DFT results

Within LAK on r²SCAN geometries, an O atom (bonded to 1 In, 1 Ga and 2 Zn; 3.38 Å from the defect) at interstitial H (charge -1; as H on metal; nearest metals Zn at 1.6 Å, In at 1.9 Å, Zn at 2.6 Å, Ga at 3.0 Å and In at 3.3 Å) in amorphous InGaZnO4 (remark: such values missed their lab check; a learned potential made the glass; usually not the lowest form at this charge) is found to have an electric quadrupole coupling constant C_Q of the O-17 nucleus of 3.07 MHz.